Calculated properties

formula & system & functional & remark & result \\
\hline
the reaction CH2CHCHC* → CHCHCHC* + H* on Si-terminated C49-TiSi2(021) (axes a < c < b) & - & harmonic transition-state theory on optB88-vdW//rev-vdW-DF2 & the same calculation in rev-vdW-DF2 missed its lab check on barriers & log10 of the forward rate constant in s⁻¹ (200 °C) 4.4; log10 of the forward rate constant in s⁻¹ (300 °C) 6.0; log10 of the forward rate constant in s⁻¹ (400 °C) 7.1; log10 of the backward rate constant in s⁻¹ (300 °C, per site at unit coverages) 6.0 \\
gaseous [BaCl2]2 & - & PBE0-D3(BJ) & - & dipole moment 12.82 D; HOMO energy -7.16 eV; calculated HOMO-LUMO gap 5.38 eV; zero-point energy 9.9 kJ/mol; standard entropy at 298 K 455 J/(mol K); harmonic wavenumber of the strongest infrared band 216 cm-1 \\
Sn at the Σ11 symmetric tilt grain boundary of bcc Mo with boundary plane (332) and tilt axis [1$\bar{1}$0] & lowest-energy site, one solute atom per 0.93 nm² & r²SCAN & - & shortest Sn-Mo distance from the solute 2.77 Å; Bader charge of the Sn solute -0.16 e; Voronoi volume of the Sn solute 18.6 Å³ \\
free-standing (001) slab of monoclinic (P21/c) ZrO$_{2}$ with 4 cation layers & 2 × (O → 2 F) per face per cell, cell area 27 Å² & HSE06 on r²SCAN+rVV10 geometries & not checked against measurements & surface energy (mean of both faces, relative to the crystal and free HF and H2O at 0 K) -0.97 J/m²; energy relative to the bulk monoclinic (P21/c) phase and free HF and H2O at 0 K -408.3 meV per cation; energy change from the bare film (per O replaced by 2 F, taking up HF and giving off H2O, negative if favorable) -2.032 eV; magnitude of the difference between its faces' vacuum levels 0.01 eV; change in ionisation energy from the bare film (from the bulk band edge, mean of both faces) 1.83 eV \\
reaction SiH2OC(CH3)(CHC(CH3)(O))* → SiHOC(CH3)(CHC(CH3)(O))* + H* on Sc/Si-terminated ScSi(010) (axes c < a < b) & - & harmonic transition-state theory on rev-vdW-DF2 & this method missed its lab check on barriers; the program warned about an electronic state; the barrier may be too low, as DFT didn't follow the whole path & log10 of the forward rate constant in s⁻¹ (200 °C) 9.2; log10 of the forward rate constant in s⁻¹ (300 °C) 9.8; log10 of the forward rate constant in s⁻¹ (400 °C) 10.2; log10 of the backward rate constant in s⁻¹ (300 °C, per site at unit coverages) 7.1 \\
the gas-phase reaction AlMe2(StBu) → AlMe2(SH) + Me2C=CH2 & - & transition-state theory on CCSD(T)//PBE0-D3(BJ) & not checked against measurements & log10 of the high-pressure rate constant in s⁻¹ (200 °C) -12.4; log10 of the high-pressure rate constant in s⁻¹ (300 °C) -7.7; log10 of the high-pressure rate constant in s⁻¹ (400 °C) -4.5 \\
polar Pca2₁ HfO$_{2}$ containing Sr on 3.12% of cation sites together with compensating O-site vacancies on 1.56% of O sites & uniform cation-plane-crossing switching path through Pbcm (oxygen crosses), (001) film, ε$_{biax}$ = -2%, one quasirandom Hf$_{31}$SrO$_{63}$ cell & r²SCAN & the same calculation in r2SCAN+rVV10 missed its lab check; real films switch at far lower fields & intrinsic coercive field from the path's steepest slope (forward) 22.0 MV/cm; intrinsic coercive field from the path's steepest slope (backward) 21.8 MV/cm \\
gas-phase dissociative electron attachment e⁻ + AlMe2(OH) → AlMe2 + OH⁻ & - & ωB97M-V//ωB97X-D3(BJ) & not checked against measurements & thermochemical threshold energy at 0 K 3.97 eV \\